{"compound": "amorphous InGaZnO4 of low density (4.75 g/cm³)", "system": "O atom (bonded to 2 Ga and 1 Zn; 2.87 Å from the defect) at an O vacancy (charge +2; the missing O was bonded to 1 In and 2 Zn; nearest metals In at 2.3 Å, Zn at 2.5 Å, Zn at 2.8 Å, Ga at 3.2 Å and Ga at 3.4 Å)", "method": "LAK on r2SCAN geometries", "remark": "such values missed their lab check; a learned potential made the glass", "¹⁷O C_Q [MHz]": 4.44}
{"compound": "O vacancy near the interface of SiO2 on polar GaN surfaces", "system": "3.6 Å into amorphous SiO2 from interface 1 (Ga face, (0001), of GaN), site bonded to 2 Si", "method": "HISS", "remark": "one site in one model; a nearby site is lower; a lower state of another sort isn't counted; not converged with the cell's size; the same calculation in HSE06 missed its lab check", "effective electron correlation energy, U_eff, of the defect in charge state +1 [eV]": -0.10}
{"compound": "Si(100)(2×1) with 0.5 ML OH and 0.5 ML H paired on each dimer, with OH confined to one side of the row", "system": "F atom (in CHF2; bonded to C; one of 2 alike) of reacted CF2 (turned into CHF2 (with H from the slab, on O)), adsorbate coverage of 0.85 per nm²", "method": "r2SCAN on r2SCAN+rVV10 geometries", "remark": "other products may be lower", "net Bader charge of the fluorine atom in the ground state [e]": -0.68, "Q_Bader of F (final state, incl. core-hole charge) [e]": 0.06, "core-hole-induced increase in the adsorbate's Bader electron count (overestimates CT)": 0.21, "difference between the highest and lowest initial-state F 1s shifts of like atoms [eV]": 0.07}
{"compound": "gas-phase dissociative ionization e⁻ + Zn(acac) → Zn + acac⁺ (rearranged) + 2 e⁻", "system": "acac: acetylacetonato", "method": "PBE0-D3(BJ)//ωB97X-D3(BJ)", "remark": "not checked against measurements", "thermochemical threshold at 0 K [eV]": 10.08}
{"compound": "C54 TiSi2", "system": "substitutional Sn impurity at the Ti site (SnTi)", "method": "GGA-PBEsol", "remark": "not checked against measurements", "defect relaxation volume [Å³]": 10.2, "rate of change of formation energy with (001) in-plane biaxial tensile strain [meV/%]": -109, "strain derivative of the defect formation energy under uniaxial tension along [100] [meV/%]": -21}
{"compound": "adsorbed CH3C(CH3)O on Cu(111)", "method": "r2SCAN+rVV10//rev-vdW-DF2", "remark": "the same calculation in rev-vdW-DF2 missed its lab check", "adsorption energy E_ads (negative = bound) [eV]": -0.64, "E_form (ref. CH4(g), H2O(g), H2(g)) [eV]": 2.59}
{"compound": "(32-51) twin boundary of hexagonal close-packed Ru", "method": "GGA-PBEsol", "remark": "not checked against measurements", "separation work [J m-2]": 5.57}
{"compound": "P42/nmc-phase HfO2 whose cation sites are 6.25% La and whose O sites are 1.56% vacant, the vacancies compensating the dopant", "system": "epitaxially strained to the (111) plane of the polar phase at +2% biaxial strain, in its own lowest-energy orientation, single Hf30La2O63 SQS", "method": "DFT-LDA", "remark": "the same calculation in r2SCAN+rVV10 missed its lab check; the tetragonal cell is distorted, and is tetragonal only on average", "mean strain-clamped static permittivity, electronic plus ionic": 27.9, "static relative permittivity perpendicular to the film plane, strain held fixed, 4-fold axis inclined about 55° to the normal": 23.8, "smallest principal component of the clamped static dielectric tensor": 22.2, "intermediate principal component of the static permittivity tensor (clamped)": 27.6, "largest principal static relative permittivity ε^S": 33.9}
{"compound": "gas-phase reaction BiPhCl2 → BiCl2 + Ph", "method": "PBE0-D3(BJ)", "remark": "not checked against measurements", "bond dissociation enthalpy at 298 K [kJ/mol]": 240.2, "ΔS_rxn at 298 K and 1 bar [J/(mol K)]": 176}
{"compound": "the reaction CH2CO* → CH2* + CO* on Rh(211)", "method": "harmonic transition-state theory on optB88-vdW//rev-vdW-DF2", "remark": "the same calculation in rev-vdW-DF2 missed its lab check on barriers", "log10 of the forward rate constant in s⁻¹ at 200 °C": 11.4, "log10 of the forward rate constant in s⁻¹ at 300 °C": 11.9, "log10 of the forward rate constant in s⁻¹ at 400 °C": 12.3, "log10 of the reverse rate coefficient in s⁻¹ per surface site at 300 °C, for unit coverages of the reacting species": 3.1, "log10 of the reaction probability per incident gas molecule at 300 °C": 0.0}
{"compound": "amorphous In-Zn oxide (In:Zn = 1:3)", "system": "O atom (of a hydroxyl; neighbours Zn at 1.98 Å (which has 4 O), In at 2.17 Å (5 O), Zn at 2.33 Å (5 O); H at 0.996 Å; 1.0 Å from the defect) at interstitial H (charge +1; as a hydroxyl; nearest metals Zn at 2.5 Å, In at 2.6 Å, Zn at 2.6 Å, Zn at 2.6 Å and Zn at 2.6 Å), 1 eV broadening, energy scale calibrated to ZnO's measured peak", "method": "r2SCAN with a full core hole", "remark": "not checked against measurements; a learned potential made the glass", "O K-edge σ_abs at peak 1 of 2 [Mb]": 1.14, "oxygen K-edge photoabsorption cross section at peak 2 of 2 [Mb]": 1.70}
{"compound": "amorphous Si2N2O", "system": "one He atom, at one cell's lowest site, centred 2.76 Å from the nearest atom of the undisturbed glass, closest contact He to N 2.78 Å", "method": "PBE0-D3(BJ) on r2SCAN+rVV10 geometries", "remark": "not checked against measurements; a learned potential made the glass", "incorporation energy relative to the isolated gas species (negative if bound) [eV]": 0.00}
{"compound": "cubic Y2O3", "space_group": "Ia-3", "system": "defect pair of a missing O atom and a substitutional Cl impurity at the O site (VO–ClO), in the lowest-lying minimum on its diffusion path", "method": "r2SCAN meta-GGA", "remark": "a rival form or path lies close; not checked against measurements", "lowest of the three principal elastic dipole components, charge +3, Fermi level pinned to the VBM (positive = lattice dilation) [eV]": 6.2, "intermediate principal value of the elastic dipole tensor (positive = expansive) for charge state +3, Fermi level at the VBM [eV]": 15.2, "largest eigenvalue of the defect force-dipole tensor at charge +3, with the Fermi level at the valence band edge (positive when the defect expands the lattice) [eV]": 17.6}
{"compound": "[Si(C6H4NO2)(OH)4]⁻ in aqueous solution", "system": "octahedral, singlet, ligand bound by 1 carboxyl O and 1 ring N; ligand, in any protonation state: picolinate", "method": "B3LYP-D4/C-PCM with no outer waters", "largest harmonic wavenumber [cm-1]": 3835}
{"compound": "(010) surface of NiSi (indexed in Pnma with b as the shortest axis), initially clean, following adsorption of 7.1 fluorine atoms per nm²", "system": "surface area of 1.13 nm² per cell", "method": "r2SCAN+rVV10", "remark": "a rebuilt layer, which a real surface needn't reach; from a provisional projection; the starting surface has a lower form", "average ICOHP per intact back bond to Ni or Si prior to modification, for surface Si subsequently coordinated by 1 added F [eV]": -2.22, "average ICOHP of intact back bonds to Ni and Si after modification, for surface Si bonded to 1 added F [eV]": -2.41}
{"compound": "gas-phase reaction HfCp2Cl2 + Si(OH)2(OSiH3)2 → Hf(OSi(OH)(OSiH3)2)Cp2Cl + HCl", "system": "second reactant: a molecular model of a geminal silanol; surface modeled: silica", "method": "ωB97M-V//ωB97X-D3(BJ)", "remark": "not checked against measurements; the saddle lies below the separated products", "enthalpic barrier at 298 K from infinitely separated reactants along the singlet reaction path [kJ/mol]": -14.8}